r2SCAN + one-dimensional multiphonon theory with HSE06 coupling predicts that Pt on Ga's site in wurtzite GaN [P63mc] (net spin 1 μB at charge +2 and 2 μB at charge +1) (remark: such values missed their lab check badly, and real capture can be far faster) has a σp(T = 300 K) for direct multiphonon capture of a hole at a defect of charge +1 of 8.3e-18 cm².
HISS + one-dimensional multiphonon theory with HSE06 coupling gives a substitutional Ga atom in diamond (carbon) (total spin moment of 2 μB in the +1 charge state and 1 μB in the 0 charge state) (remark: the carrier changes its orbital on the way; from an extrapolated curve; such values missed their lab check badly, and real capture can be far faster) a σp(T = 300 K) for direct multiphonon capture of a hole at a defect of charge 0 of 2.6e-14 cm².
HSE06 + one-dimensional multiphonon theory gives N-site Si in wurtzite aluminum nitride (total spin moment of 2 μB in the +3 charge state and 3 μB in the +2 charge state) (remark: one charge is never the lowest (negative U); the spin is unsure; a lower electronic state was found; one vibration describes it poorly; the repulsion is overstated; such values missed their lab check badly, and real capture can be far faster) a σp(T = 300 K) for direct multiphonon capture of a hole at a defect of charge +2 of 3.2e-19 cm², a σp(T = 150 K) for direct multiphonon capture of a hole at a defect of charge +2 of 8e-21 cm², a σp(T = 450 K) for direct multiphonon capture of a hole at a defect of charge +2 of 1.7e-18 cm², a nonradiative hole capture coefficient at room temperature, direct multiphonon emission, for a centre initially in charge state +2 of 3e-12 cm³/s and an activation energy of the hole capture cross section near 300 K for charge state +2 of 0.12 eV.
HISS + one-dimensional multiphonon theory with HSE06 coupling gives Hf-site Tc in baddeleyite-type hafnium oxide (total magnetic moment 0 μB for q = -3 and 1 μB for q = -4, metastable configuration at q = -3) (remark: one charge is never the lowest (negative U); a lower electronic state was found; the repulsion is overstated; such values missed their lab check badly, and real capture can be far faster) an electron capture cross-section σn at room temperature via direct multiphonon emission, defect charge q = -3 before capture of 7.2e-23 cm².
r2SCAN + one-dimensional multiphonon theory with HSE06 coupling predicts that P on Si's site in beta-Si3N4 [P63/m] (net spin 0 μB at charge -1 and 1 μB at charge -2) (remark: it has rearranged away from the named sites; one charge is never the lowest (negative U); such values missed their lab check badly, and real capture can be far faster) has an electron capture cross-section σn at room temperature via direct multiphonon emission, defect charge q = -1 before capture of 1.6e-21 cm².
HSE06 + one-dimensional multiphonon theory predicts that Si-site Ir in 4H-silicon carbide (Si(h) site, total magnetization 0 μ_B (q = +1) and 1 μ_B (q = 0)) (remark: from an extrapolated curve; other routes probably dominate; such values missed their lab check badly, and real capture can be far faster) has an electron capture cross-section σn at room temperature via direct multiphonon emission, defect charge q = +1 before capture of 7.6e-19 cm², an electron capture cross-section σn at 150 K via direct multiphonon emission, defect charge q = +1 before capture of 8.8e-19 cm², an electron capture cross-section σn at 450 K via direct multiphonon emission, defect charge q = +1 before capture of 1.2e-18 cm², a direct multiphonon electron capture coefficient at room temperature for the defect in charge state +1 of 1.5e-11 cm³/s and an Ea of the electron capture cross section around 300 K, defect initially in charge state +1 of 0.01 eV.
DD-r2SCAN + one-dimensional multiphonon theory with HSE06 coupling gives a vacancy of Ga in beta-Ga2O3 [C2/m] (on the Ga site with 4 O neighbours at a mean 1.84 Å, net spin 2 μB at charge +1 and 1 μB at charge 0) (remark: the same atoms are lower as another defect; one charge is never the lowest (negative U); the host also self-traps holes; from an extrapolated curve; such values missed their lab check badly, and real capture can be far faster) a σp(T = 300 K) for direct multiphonon capture of a hole at a defect of charge 0 of 2.2e-18 cm².
HSE06 + one-dimensional multiphonon theory predicts that the vacancy-H pair (V_O–Hᵢ) in wurtzite zinc oxide (total magnetic moment 0 μB for q = +3 and 1 μB for q = +2, metastable configuration at q = +3) (remark: one charge is never the lowest (negative U); the pair isn't bound at some charges; one vibration describes it poorly; from an extrapolated curve; near or past the s-wave limit, so it only shows fast capture; such values missed their lab check badly, and real capture can be far faster) has an electron capture cross-section σn at room temperature via direct multiphonon emission, defect charge q = +3 before capture of 1.7e-11 cm², an electron capture cross-section σn at 150 K via direct multiphonon emission, defect charge q = +3 before capture of 3.7e-11 cm², an electron capture cross-section σn at 450 K via direct multiphonon emission, defect charge q = +3 before capture of 1e-11 cm², a direct multiphonon electron capture coefficient at room temperature for the defect in charge state +3 of 0.00039 cm³/s and an Ea of the electron capture cross section around 300 K, defect initially in charge state +3 of -0.03 eV.
DD-r2SCAN + one-dimensional multiphonon theory with HSE06 coupling gives Si-site C in quartz (silica) [P3₂21] (total spin moment of 1 μB in the +1 charge state and 0 μB in the 0 charge state) (remark: one vibration describes it poorly; the carrier changes its orbital on the way; from an extrapolated curve; near or past the s-wave limit, so it only shows fast capture; such values missed their lab check badly, and real capture can be far faster) a σp(T = 300 K) for direct multiphonon capture of a hole at a defect of charge 0 of 2.5e-14 cm².
r2SCAN + one-dimensional multiphonon theory with HSE06 coupling gives a substitutional Pt atom in germanium-I (total spin moment of 1 μB in the -1 charge state and 0 μB in the -2 charge state) (remark: the spin is unsure; one charge would lose its carrier to a band; such values missed their lab check badly, and real capture can be far faster) an electron capture cross-section σn at room temperature via direct multiphonon emission, defect charge q = -1 before capture of 8.7e-20 cm².
r2SCAN + one-dimensional multiphonon theory with HSE06 coupling gives Ga-site Pt in CuAu-type InGaAs₂ (total spin moment of 0 μB in the +1 charge state and 1 μB in the 0 charge state) (remark: the spin is unsure; from an extrapolated curve; such values missed their lab check badly, and real capture can be far faster) a σp(T = 300 K) for direct multiphonon capture of a hole at a defect of charge 0 of 2.7e-14 cm².
DD-r2SCAN + one-dimensional multiphonon theory with HSE06 coupling predicts that Si on Ga's site next to a vacancy of O in InGaZnO4 [P2/m] (with its cations ordered, on the O site with 1 Ga + 3 In neighbours at a mean 2.15 Å, net spin 1 μB at charge +2 and 0 μB at charge +1, in a metastable form at charge +1) (remark: one charge is never the lowest (negative U); the pair isn't bound at some charges; from an extrapolated curve; near or past the s-wave limit, so it only shows fast capture; such values missed their lab check badly, and real capture can be far faster) has an electron capture cross-section σn at room temperature via direct multiphonon emission, defect charge q = +2 before capture of 1.2e-11 cm².
HSE06 + one-dimensional multiphonon theory gives O-site S in monoclinic zirconia (at the O site with 3 Zr neighbors (average distance 2.09 Å), spin moment 0 μB in the +6 charge state and 1 μB in the +5 charge state, with the +5 charge state in a metastable structure) (remark: it has rearranged away from the named sites; one charge is never the lowest (negative U); an unsure charge correction; from an extrapolated curve; near or past the s-wave limit, so it only shows fast capture; such values missed their lab check badly, and real capture can be far faster) an electron capture cross-section σn at room temperature via direct multiphonon emission, defect charge q = +6 before capture of 1.1e-13 cm², an electron capture cross-section σn at 150 K via direct multiphonon emission, defect charge q = +6 before capture of 1.7e-13 cm², an electron capture cross-section σn at 450 K via direct multiphonon emission, defect charge q = +6 before capture of 9.9e-14 cm², a direct multiphonon electron capture coefficient at room temperature for the defect in charge state +6 of 7.4e-07 cm³/s and an Ea of the electron capture cross section around 300 K, defect initially in charge state +6 of -0.01 eV.
DD-r2SCAN + one-dimensional multiphonon theory with HSE06 coupling predicts that an interstitial Hf atom in diamond cubic silicon (total spin moment of 3 μB in the +1 charge state and 2 μB in the 0 charge state) (remark: the spin is unsure; from an extrapolated curve; other routes probably dominate; such values missed their lab check badly, and real capture can be far faster) has an electron capture cross-section σn at room temperature via direct multiphonon emission, defect charge q = +1 before capture of 9.9e-16 cm².
r2SCAN + one-dimensional multiphonon theory with HSE06 coupling gives an interstitial H atom in zircon-type hafnium silicate (total spin moment of 1 μB in the 0 charge state and 0 μB in the -1 charge state) (remark: one charge is never the lowest (negative U); one vibration describes it poorly; other routes probably dominate; such values missed their lab check badly, and real capture can be far faster) a σp(T = 300 K) for direct multiphonon capture of a hole at a defect of charge -1 of 7.3e-15 cm².
HISS + one-dimensional multiphonon theory with HSE06 coupling gives Ga on In's site in bixbyite In2O3 [Ia-3] (on the In site with 6 O neighbours at a mean 2.18 Å, net spin 1 μB at charge +1 and 0 μB at charge 0) (remark: the host also self-traps holes; from an extrapolated curve; such values missed their lab check badly, and real capture can be far faster) a σp(T = 300 K) for direct multiphonon capture of a hole at a defect of charge 0 of 9.1e-16 cm².